Simulation summary

r2SCAN molecular dynamics gives the recoil ejection of SiF3 from the surface of α-cristobalite SiO2(101) with 4.9 F per nm², then modified (O replaced by 2 F: 3.7 per nm²) (kick along the outward normal to the group SiF3 as a whole, which has 1 Si-O bond to the surface and whose Si lies 1.02 Å below the highest atom, 1.63 nm² cell at 0 K, one trajectory after a recoil of 10.96 eV, the departing fragment being the kicked atoms with any ligands that hung on them, less any that have broken away) a fragment rise at 12.14 fs of 0.58 Å, a fragment rise at 23.99 fs of 1.05 Å, a fragment rise at 40.5 fs of 1.56 Å, a fragment rise at 67.09 fs of 2.01 Å, a fragment rise at 105.9 fs of 2.51 Å and a fragment rise at 144.9 fs of 3.01 Å. r2SCAN molecular dynamics gives the recoil ejection of Hf(NH2) from the surface of aminated monoclinic HfO2(001), with 3.8 bridging NH2 and 3.8 bridging OH per nm² (kick along the outward normal to the group Hf(NH2) as a whole with ligands that it shared with its neighbours, which has 5 Hf-O and 1 N-Hf bonds to the surface and whose Hf lies 2.15 Å below the highest atom, 1.06 nm² cell at 0 K, one trajectory after a recoil of 14.65 eV, the departing fragment being the kicked atoms with any ligands that hung on them, less any that have broken away) (remark: may be off, as the trajectory didn't conserve energy well) a fragment rise at 14.8 fs of 0.55 Å, a fragment rise at 29.8 fs of 1.04 Å, a fragment rise at 46.3 fs of 1.52 Å, a fragment rise at 65.8 fs of 2.00 Å, a fragment rise at 92.8 fs of 2.52 Å and a fragment rise at 128.8 fs of 3.02 Å. r2SCAN molecular dynamics predicts that the recoil ejection of SiBr from the surface of β-Si3N4(0001) with 6.0 NH2 and 6.0 NH per nm², then modified (NH2 replaced by Br: 0.7 per nm²) (kick along the outward normal to the group SiBr as a whole, which has 3 Si-N bonds to the surface and whose Si lies 2.30 Å below the highest atom, 1.50 nm² cell at 0 K, one trajectory after a recoil of 64.16 eV, the departing fragment being the kicked atoms with any ligands that hung on them, less any that have broken away) has a fragment rise at 36.67 fs of 3.57 Å, a fragment rise at 41.91 fs of 4.04 Å, a fragment rise at 87.02 fs of 4.52 Å and a fragment rise at 105.52 fs of 5.00 Å. r2SCAN molecular dynamics gives the recoil ejection of WO from the surface of initially adsorbate-free W(110) slab with O added at an areal density of 3.5 nm⁻² (kick along the outward normal to the group WO as a whole with ligands that it shared with its neighbours, which has 10 W-W and 2 O-W bonds to the surface and whose W lies 1.15 Å below the highest atom, 0.85 nm² cell at 0 K, one trajectory after a recoil of 11.77 eV, the departing fragment being the kicked atoms with any ligands that hung on them, less any that have broken away) a fragment rise at 16.03 fs of 0.53 Å, a fragment rise at 33.18 fs of 1.03 Å, a fragment rise at 54.18 fs of 1.56 Å, a fragment rise at 78.18 fs of 2.04 Å, a fragment rise at 105.16 fs of 2.53 Å and a fragment rise at 141.16 fs of 3.02 Å.